[r2SCAN+rVV10] polar Pca2₁ Hf₀.₅Zr₀.₅O₂ with cation-site fractions of 3.12% La and 3.12% Ta, fully relaxed Hf₁₅Zr₁₅LaTaO₆₄ supercell, one special quasi-random structure: mean static k value at fixed strain = 23.8, ε_a at fixed strain (static, long axis) = 20.7, static dielectric constant along b at fixed strain = 25.9, static dielectric tensor component ε_33 at fixed strain, with 3 along the polar axis c = 24.8
[DFT (LDA)] polar orthorhombic Hf₀.₅Zr₀.₅O₂ whose cation sites are 6.25% La and 3.12% Ce, with 1.56% of the O sites vacant to compensate, fully relaxed Zr₁₅Hf₁₄La₂CeO₆₃ supercell, one special quasi-random structure: mean static k value at fixed strain = 24.9, ε_a at fixed strain (static, long axis) = 21.5, static dielectric constant along b at fixed strain = 26.3, static dielectric tensor component ε_33 at fixed strain, with 3 along the polar axis c = 26.8
[r2SCAN+rVV10 with PBEsol's Born charges and ε∞] perovskite-phase NaTaO₃, (001)-oriented film under +1% biaxial strain, space group P21/m, pseudocubic axes with a ≤ b, single domain, 0 K, constant strain (remark: this method missed its lab check; a very soft mode makes the permittivity uncertain normal to the film; the soft mode is very sensitive to the pseudopotentials): mean static dielectric constant ε_0 = 510, static dielectric constant perpendicular to the film = 116, static k-value in the a direction = 223, static permittivity ε_b = 1180, c-axis static dielectric constant = 118
[DFT-PBEsol] Sc-doped rutile TiO₂ with 2 Sc replacing Ti and 1 O vacancy per 8 formula units, single-domain (001) film held at +2% biaxial strain, 0 K, fixed cell, most favorable configuration found, Imm2 (No. 44), ideal rutile coordinate system with a ≤ b (remark: the same calculation in r2SCAN+rVV10 missed its lab check; undoped rutile TiO2 comes out much too soft): mean static dielectric constant ε_0 = 51.9, static dielectric constant perpendicular to the film = 40.0, static k-value in the a direction = 57.8, static permittivity ε_b = 57.8, c-axis static dielectric constant = 40.0
[DFT-r2SCAN] (Ge, Ti) co-doped monoclinic ZrO₂ (P21/c) with 3.12% Ge and 3.12% Ti on the cation sites, fully relaxed Zr₃₀GeTiO₆₄ supercell, one special quasi-random structure: mean static k value at fixed strain = 21.0, smallest principal value of ε_r^S (static) = 17.3, intermediate principal component of the static permittivity tensor (clamped) = 21.4, maximum principal static dielectric constant, strain-clamped = 24.4
[DFT-HSE06] polar Pca2₁ HfO₂ containing Co on 9.38% of cation sites together with compensating O-site vacancies on 4.69% of O sites, fully relaxed Hf₂₉Co₃O₆₁ supercell, one special quasi-random structure: mean static k value at fixed strain = 21.5, ε_a at fixed strain (static, long axis) = 18.4, static dielectric constant along b at fixed strain = 22.1, static dielectric tensor component ε_33 at fixed strain, with 3 along the polar axis c = 23.9
[DFT-r2SCAN] P21/c HfO₂ with 6.25% of the cations replaced by Ti, in-plane cell vectors of the polar phase's (111) plane scaled by +3% biaxial strain, own orientation of lowest energy, one special quasi-random Hf₃₀Ti₂O₆₄ cell (remark: not checked against measurements): mean static k value at fixed strain = 20.5, out-of-plane static permittivity at fixed strain, long axis about 55° and twofold axis about 55° from the film normal, with the normal inside the obtuse monoclinic angle = 20.8, tr(ε_∞)/3 = 4.79, smallest principal value of ε_r^S (static) = 15.9, intermediate principal component of the static permittivity tensor (clamped) = 21.6, maximum principal static dielectric constant, strain-clamped = 24.0
[DFT (LDA)] polar Pca2₁ Hf₀.₅Zr₀.₅O₂ containing Sc on 6.25% of cation sites together with compensating O-site vacancies on 1.56% of O sites, (111) thin film under -3% biaxial strain, one quasirandom Hf₁₅Zr₁₅Sc₂O₆₃ supercell (remark: not checked against measurements): mean static k value at fixed strain = 22.3, out-of-plane static relative permittivity of the film, strain-clamped = 22.9, tr(ε_∞)/3 = 5.31, ε_a at fixed strain (static, long axis) = 18.9, static dielectric constant along b at fixed strain = 22.7, static dielectric tensor component ε_33 at fixed strain, with 3 along the polar axis c = 25.4